Computed values

r²SCAN+rVV10 run on MgTe0.979O0.021 [P63mc], random alloy finished: mean separation between nearest-neighbor magnesium and tellurium atoms = 2.79 Å, mean separation between nearest-neighbor magnesium and oxygen atoms = 2.10 Å
r²SCAN with HSE06 band edges run on Ag3AuSeS [I2_13], Ag vacancy (V_Ag), 12b (0.86 0 0.25), allowed μi giving the lowest defect E_form finished: defect formation energy at mid-gap = 0.20 eV
r²SCAN+rVV10 run on BaSrPtAl [R3m] finished: layer thickness between outermost atomic planes = 4.13 Å, single-layer strain on separation from the parent crystal = 2.2 %, center-to-center distance between adjacent layers in the bulk = 8.48 Å, min. interlayer contact length = 4.75 Å
r²SCAN+rVV10 with HSE06 band edges run on KSb [P2_1/c], Sn-for-Sb substitution (Sn_Sb), Wyckoff 4e, x = 0.32, y = 0.17, z = 0.62 finished: E(1+/0) - E_VBM = 0.01 eV, E_CBM - E(1+/0) = 1.22 eV, E(0/1-) - E_VBM = 0.74 eV, E_CBM - E(0/1-) = 0.49 eV
r²SCAN+U run on Cr(SO4)F (11-1) [C2/c], top layer O, then S, O and 2 O, from the bulk band edges finished: electron affinity (EA) = 6.71 eV
PBE0 run on HfSiO4 [I41/amd], P on Si's site next to a vacancy of Hf (remark: the host may rearrange around P_Si–v_Hf(+2); the host may rearrange around P_Si–v_Hf(+1); P_Si–v_Hf can rearrange into a lower defect) finished: E(2+/1+) - E_VBM = 1.14 eV
r²SCAN+rVV10 with HSE06 band edges run on FeOCl-type TiNI, N vacancy (V_N) (remark: further charges may be stable) finished: E(3+/2+) - E_VBM = 0.29 eV, E_CBM - E(3+/2+) = 0.26 eV, E(2+/1+) - E_VBM = 0.38 eV, E_CBM - E(2+/1+) = 0.16 eV
r2SCAN run on ThCr2Si2-type SrPd2Sb2 (001), top layer Sr, then Sb and, on the other side, top layer Sb, then 2 Pd finished: average surface energy = 0.76 J/m^2, average isotropic surface stress (positive = tensile) = 0.4 N/m